Computed values

According to r2SCAN, TiAgB [R-3m, #166] has a Re ε<sub>r</sub> at 633 nm wavelength of -9.4 and an imaginary part of the dielectric function at 633 nm of 14.
According to r2SCAN, Zr3TiRu4 [Pmmm] has a Re ε<sub>r</sub> at 633 nm wavelength of 8.9 and an imaginary part of the dielectric function at 633 nm of 26.
At the r2SCAN level, La<sub>2</sub>HfZrPt<sub>2</sub> [Ibam, #72] shows a Re ε<sub>r</sub> at 633 nm wavelength of 0.93 and an imaginary part of the dielectric function at 633 nm of 19.
At the r2SCAN level, SmRuAsO [P4/nmm] shows a Re ε<sub>r</sub> at 633 nm wavelength of 16 and an imaginary part of the dielectric function at 633 nm of 14.
At the r2SCAN level, LaRhPd<sub>2</sub>Ga<sub>4</sub> [R-3m, #166] shows a Re ε<sub>r</sub> at 633 nm wavelength of -1.4 and an imaginary part of the dielectric function at 633 nm of 14.
According to r2SCAN, Zr<sub>3</sub>ZnS [Cmcm, #63] has a Re ε<sub>r</sub> at 633 nm wavelength of 1.1 and an imaginary part of the dielectric function at 633 nm of 19.
According to r2SCAN, La<sub>2</sub>Ir<sub>3</sub>Ga [R-3m, #166] has a Re ε<sub>r</sub> at 633 nm wavelength of -0.88 and an imaginary part of the dielectric function at 633 nm of 22.
At the r2SCAN level, LaPd<sub>2</sub>PtSi [I4mm, #107] shows a Re ε<sub>r</sub> at 633 nm wavelength of 0.80 and an imaginary part of the dielectric function at 633 nm of 19.
At the r²SCAN+rVV10 level, AuSn<sub>2</sub>Sb [R3m, #160] shows a Re ε<sub>r</sub> at 633 nm wavelength of -23 and an imaginary part of the dielectric function at 633 nm of 25.
According to r2SCAN, L10 NiPt [P4/mmm, #123] has a Re ε<sub>r</sub> at 633 nm wavelength of -17 and an imaginary part of the dielectric function at 633 nm of 23.
At the r2SCAN level, MgNbAu2 [P4/mmm] shows a Re ε<sub>r</sub> at 633 nm wavelength of -5.7 and an imaginary part of the dielectric function at 633 nm of 17.
According to r2SCAN, Cu4BiP10 [R3m] has a Re ε<sub>r</sub> at 633 nm wavelength of 11 and an imaginary part of the dielectric function at 633 nm of 11.
At the r2SCAN level, Y<sub>2</sub>Ni<sub>3</sub>CuSi<sub>4</sub> [P-4m2, #115] shows a Re ε<sub>r</sub> at 633 nm wavelength of -1.2 and an imaginary part of the dielectric function at 633 nm of 11.
At the r2SCAN level, Ti<sub>5</sub>PtSb<sub>3</sub> [P6<sub>3</sub>/mcm, #193] shows a Re ε<sub>r</sub> at 633 nm wavelength of -0.73 and an imaginary part of the dielectric function at 633 nm of 18.
At the r2SCAN level, Ag8Zn2In [C2/m] shows a Re ε<sub>r</sub> at 633 nm wavelength of -16 and an imaginary part of the dielectric function at 633 nm of 5.7.
At the r2SCAN level, ScIn<sub>2</sub>Al [P4/mmm, #123] shows a Re ε<sub>r</sub> at 633 nm wavelength of -10 and an imaginary part of the dielectric function at 633 nm of 42.